Simulation summary

## trigonal TiPt4SSe9 [P3m1]
r²SCAN+rVV10 results
mean atomic volume: 21.4 Å^3/atom

## monoclinic ScLaH2I4 [C2/m]
PET-OMat-S+D3(BJ) (machine-learned potential) results
mean atomic volume: 25.8 Å^3/atom

## Mo15Sn2Se19 [R-3c], -3% biaxial strain in the (0001) plane
DFT-r2SCAN results
mean atomic volume: 21.7 Å^3/atom

## tetragonal Ga2CuTa [P4/mmm]
PET-OMat-S (machine-learned potential) results
mean atomic volume: 15.0 Å^3/atom

## FeSi [Pm-3m], +1% biaxial strain in the (111) plane
DFT-HSE06 results
mean atomic volume: 10.1 Å^3/atom

## monoclinic Ni7RuSi8 [Cm]
PET-OMat-S (machine-learned potential) results
mean atomic volume: 12.4 Å^3/atom

## monoclinic Y3LaSi4 [Cm], Cm order with 39% unlike pairs
DFT-r2SCAN results
mean atomic volume: 22.8 Å^3/atom

## trigonal WTa2Hf3N6 [P3m1], +1.5% uniaxial strain along [11-20]
PET-MAD-S 1.6 (machine-learned potential) results
mean atomic volume: 11.0 Å^3/atom